DFT results

r2SCAN gives the nitrogen–vacancy complex ($\mathrm{N_{O}}$–$\mathrm{V_{O}}$) in baddeleyite-type HfO$_{2}$ (charge +3, on the O site with 3 Hf at 2.04 to 2.14 Å) (remark: such values missed their lab check, which had only other elements; the frozen core may make Hf's shifts 10 to 20% too large) a Hf 4f E$_{B}$(defective) − E$_{B}$(pristine) in the initial-state picture for an atom 1.9 Å from the defect centre of 0.57 eV, a Hf 4f E$_{B}$(defective) − E$_{B}$(pristine) in the initial-state picture for an atom 2.8 Å from the defect centre of 0.70 eV, a Hf 4f E$_{B}$(defective) − E$_{B}$(pristine) in the initial-state picture for an atom 2.9 Å from the defect centre of 0.50 eV, a Hf 4f E$_{B}$(defective) − E$_{B}$(pristine) in the initial-state picture for an atom 3.1 Å from the defect centre of 0.64 eV and a Hf 4f E$_{B}$(defective) − E$_{B}$(pristine) in the initial-state picture for an atom 3.5 Å from the defect centre of 0.49 eV.